According to rMS-RPBEl, Cd<sub>5</sub>STe<sub>2</sub>Se<sub>2</sub> in Cm (remark: doubtful: it includes the strain energy of another functional's geometry) has an energy of mixing from Cd5STe4 and Cd5SSe4 in the C2/m structure of 7.191 meV/atom.